{"compound": "amorphous InGaZnO4", "system": "H atom (of a hydroxyl; nearest O at 0.989 and 1.70 Å; its O has Zn at 1.99 Å (which has 5 O), Ga at 2.01 Å (5 O), Zn at 2.25 Å (4 O)) at interstitial H (charge +1; as a hydroxyl; nearest metals Ga at 2.5 Å, Zn at 2.5 Å, Zn at 2.7 Å, Ga at 2.7 Å and Ga at 2.8 Å)", "method": "HSE06 on r2SCAN geometries", "remark": "such values missed their lab check, which had only other elements; a learned potential made the glass; includes a lasting rearrangement of the glass", "nuclear quadrupole coupling constant C_Q of ²H [MHz]": 0.216, "η_Q": 0.04}
{"compound": "a-InGaZnO (In:Ga:Zn = 2:1:1)", "system": "H atom (neighbours In at 1.91 Å (which has 5 O), In at 2.14 Å (5 O), In at 2.41 Å (5 O); nearest O at 2.61 and 2.79 Å) at an O vacancy holding two H (charge 0; as two H on metals; the missing O was bonded to 3 In and 1 Zn; nearest metals In at 2.0 Å, In at 2.2 Å, In at 2.3 Å, Zn at 3.1 Å and Ga at 3.6 Å)", "method": "r²SCAN", "remark": "such values missed their lab check, which had only other elements; a learned potential made the glass", "nuclear quadrupole coupling constant C_Q of ²H [MHz]": 0.026, "η_Q": 0.76}